Calculated properties

Compound & Space group & Case & Theory & Remark & Substitution energy E_sub [eV] \\
\hline
B2 RuAl & - & Ru-site In (In_Ru), 1 in 16 & PBEsol & - & 1.0 \\
rock-salt InP & Fm-3m & Ge substituting for P, 1 in 16 & AM05 & doubtful: it includes the strain energy of another functional's geometry & 0.5 \\
MoAl4 & Cm & Pt substituting for Al (site 4 of 7), 1 in 24 & HSE06 & - & -1.0 \\
AuCu₂SbS₄ & I4̄2m, No. 121 & Au-site Ni (Ni_Au), 1 in 4 & HSE06 & doubtful: it includes the strain energy of another functional's geometry & 0.3 \\
TaWMo₃N₅ & P3m1, No. 156 & W-site Cr (Cr_W), 1 in 4 & r²SCAN & doubtful & -1.1 \\
TiCu₄ZnAl₂ & P4/mmm, No. 123 & Zn-site Au (Au_Zn), 1 in 4 & r²SCAN & - & 0.2 \\
In₈P₄As₃Sb & P3m1, No. 156 & As-site Ge (Ge_As) (site 3 of 3), 1 in 9 & PET-OMat-S (machine-learned potential) & - & 1.1 \\
CdP2 & Pna21 & W substituting for Cd, 1 in 8 & PBEsol & - & 2.6 \\
MgPbSe₂ & C2/m, No. 12 & Se-site Br (Br_Se) (next to 3 Mg and 3 Pb), 1 in 16 & vdW-DF3-opt1 & doubtful: it includes the strain energy of another functional's geometry & 0.0 \\
ScV₄Al₈ & I4/mmm, No. 139 & Al-site Si (Si_Al) (10-fold site), 1 in 16 & HSE06 & - & -0.4 \\
Mg2HfGa5 & C2/m & Sn substituting for Ga (next to 8 Ga and 4 Hf), 1 in 20 & PET-OMAD-S (machine-learned potential) & - & 0.5 \\
beta1-Cu₃Al & - & Al-site Pd (Pd_Al), 1 in 8 & MS-PBEl & doubtful: it includes the strain energy of another functional's geometry & 0.6 \\
FeSi-type PtAl & - & Al-site Mg (Mg_Al), 1 in 16 & PET-OMat-S (machine-learned potential) & - & 0.5 \\
Tl₄Br₃At & Cmmm, No. 65 & Tl-site Pb (Pb_Tl) (next to 2 At and 4 Br), 1 in 16 & PET-MAD-S 1.6 (machine-learned potential) & - & 0.5 \\
Ca₂MgAg₃ & P3̄m1, No. 164 & Ca-site Hf (Hf_Ca) (site 2 of 3), 1 in 12 & r²SCAN & - & 0.9 \\
VPt₂S₆ & P3̄m1, No. 164 & vanadium-site Cr (Cr_V), 1 in 4 & r²SCAN & doubtful: it includes the strain energy of another functional's geometry & 0.5 \\
Ga3AlP3As & Pmm2 & Te substituting for P (site 3 of 6), 1 in 12 & PBEsol & - & 1.4 \\
SrGa₂O₄ & Ama2, No. 40 & O-site N (N_O) (site 1 of 3), 1 in 24 & PBEsol & - & 5.1 \\
Ba₂MgAg₃Sn₄ & C222, No. 21 & Sn-site Al (Al_Sn) (site 1 of 3), 1 in 12 & PBEsol & - & 0.4 \\
Cu₃N & Pm3̄m, No. 221 & Cu-site Rh (Rh_Cu), 1 in 24 & r²SCAN+D3(BJ) & - & 1.2 \\
zircon-type ScVO₄ & I4₁/amd, No. 141 & Sc-site Li (Li_Sc), 1 in 6 & r²SCAN+rVV10 & - & 10.0 \\
Ti₃Co₂Cu₃ & P6̄2m, No. 189 & Cu-site Ag (Ag_Cu), 1 in 9 & r²SCAN & - & 0.3 \\
NbMo3Se6Te2 & P1 & As substituting for Te (next to 1 Mo and 2 Nb), 1 in 4 & MACE-MPA-0 (machine-learned potential) & doubtful: it includes the strain energy of another functional's geometry & 0.6 \\
In3AlP2As2 & Amm2 & Ga substituting for In (site 2 of 2), 1 in 12 & HSE06 & doubtful: it includes the strain energy of another functional's geometry & -0.3 \\